First-principles data

r2SCAN+D3(BJ) run on ZrSnS3Se (Pmn21), sheet, 3 layers (remark: doubtful) finished: IP = 6.60 eV
DFT (LDA) run on hexagonal As1 Cu1 Sr1(11-20) surface (P6_3/mmc, no. 194), 6.3 Å thin film finished: IP = 3.98 eV
DFT (PBEsol) run on rhombohedral Cd1 In1 P1 Se1(11-20) surface (R3m, no. 160), 8.4 Å thin film finished: IP = 5.50 eV
BEEF-vdW run on monoclinic K1 Na1 O6 Ru2(0 0 1) surface (C2/c, no. 15), 13.7 Å thin film (remark: not the ground state) finished: IP = 4.91 eV
HSE03 run on Bi1 Li1 Sn3 Te5, (11-20) slab, around 9 Å in thickness, indices relative to the ordered structure's axes finished: IP = 4.68 eV
DFT (r2SCAN) run on AgGaO2 (Pna21), (100) surface, 5.5 Å film finished: IP = 5.87 eV
DFT (PBEsol) run on rhombohedral Cd4 Hg1 Se2 Te3(0 1 0) surface (R3m, no. 160), 4.5 Å thin film finished: IP = 5.41 eV
DFT (r2SCAN) run on tetragonal Li2 O1(1 0 1) surface (P4_2/mnm, no. 136), 12.4 Å thin film finished: IP = 4.12 eV
DFT (LDA) run on monoclinic Cl4 Hg1 K2(0 1 0) surface (C2/m, no. 12), 10.4 Å thin film finished: IP = 7.25 eV
DFT (LDA) run on monoclinic Bi1 Sb1 Sc2 Te6 (Pm, no. 6), 2D sheet, 2-layer (remark: doubtful) finished: IP = 5.97 eV
DFT (r2SCAN) run on BaAl2S4, (100) film, about 8 Å thick (on the ordered crystal's own axes) finished: IP = 6.56 eV
BLYP run on monoclinic ordered In0.5Al0.5Se(0 1 0) surface (C2/c, no. 15), 12.1 Å thin film finished: IP = 5.22 eV
DFT (r2SCAN) run on Cu1 F3, Va_Cu^{0} defect in a sheet, periodic cell with 32 atoms finished: IP = 10.25 eV
HISS run on Re1 Te2, Va_Te^{0} defect (site 1 of 4) in a sheet, periodic cell with 36 atoms (remark: doubtful) finished: IP = 4.89 eV
optPBE-vdW run on CuI, sheet finished: IP = 4.97 eV
HISS run on monoclinic Ni1 P1 S1(0 1 0) surface (P2_1/c, no. 14), 10.9 Å thin film finished: IP = 6.08 eV
hybrid DFT (HSE06) run on monoclinic As1 Ga4 N2 P1(0 1 0) surface (Cm, no. 8), 5.3 Å thin film finished: IP = 5.68 eV
DFT (r2SCAN) run on tetragonal Al2 Sr1 Te4(1 0 0) surface (I422, no. 97), 8.2 Å thin film finished: IP = 5.87 eV
WC run on CsCNSe (Pnma), (010) surface, 15.9 Å film finished: IP = 5.05 eV
HSE12s run on Cs2RbI3 (Immm), (100) surface, 8.0 Å film finished: IP = 5.67 eV
hybrid DFT (HSE06) run on LiFeSi2O6 (C2/c), (110) surface, 12.6 Å film (remark: not the ground state) finished: IP = 8.16 eV
mBEEF run on Ga3NP2 (Imm2), (010) surface, 21.9 Å film finished: IP = 5.79 eV
HSE06+D3(BJ) run on monoclinic Br2 Cd1 I2 Pb1 (C2/m, no. 12), 2D sheet, layer number N = 1 finished: IP = 7.01 eV
DFT (PBEsol) run on tetragonal Ca1 H4 K1 Rb1(1 0 0) surface (I4mm, no. 107), 8.8 Å thin film finished: IP = 3.97 eV